Computed values

1. Zr2Pt in I4/mcm: r2SCAN permittivity at 633 nm (ε1) -4.0, permittivity at 633 nm (ε2) 20
2. orthorhombic RhCuGa2 in Cmme, #67: r2SCAN permittivity at 633 nm (ε1) 6.9, permittivity at 633 nm (ε2) 28
3. orthorhombic VWMo4 in Cmmm, #65: r2SCAN permittivity at 633 nm (ε1) -0.30, permittivity at 633 nm (ε2) 27
4. Sc3Ru2PtGa3 in P-62m: r2SCAN permittivity at 633 nm (ε1) 2.2, permittivity at 633 nm (ε2) 14
5. monoclinic La2Y2S3 in C2/m, #12: r²SCAN+rVV10 permittivity at 633 nm (ε1) -6.3, permittivity at 633 nm (ε2) 7.8
6. Hf3ZrAs4 in P3m1: r2SCAN permittivity at 633 nm (ε1) -2.6, permittivity at 633 nm (ε2) 18
7. La4GeSbSe2 in P2/m: r²SCAN+rVV10 permittivity at 633 nm (ε1) 6.2, permittivity at 633 nm (ε2) 6.7
8. monoclinic BaPd2Bi2 in P2_1/m, #11: r²SCAN+rVV10 permittivity at 633 nm (ε1) -4.7, permittivity at 633 nm (ε2) 9.0